Within LDA+U, beta-PbO2 is found to have a calculated electronic gap between occupied and empty levels of 0.000 eV.

A neutral native Hg interstitial (Hg_i) in trigonal ordered HgS0.75Se0.25 (space group P3m1) (supercell of 48 atoms) was studied in DFT (PBEsol), where its maximum host-atom displacement Δr_max equals 0.246 Å.

Within LAK, a neutral vacant Li site (VLi) (next to 4 Li and 4 Mg) in cubic Li2MgSi (space group F-43m) (supercell of 64 atoms) is found to have a max. atomic spin moment m_s of 0.034 Bohr magnetons.

Within DFT (PBEsol), a neutral S antisite on the Tl site (STl) in monoclinic Li2ThTl2S4 (space group C2/m) (supercell of 36 atoms) is found to have a total spin magnetic moment of the cell of 0.919 Bohr magnetons and a max. atomic spin moment m_s of 0.146 Bohr magnetons.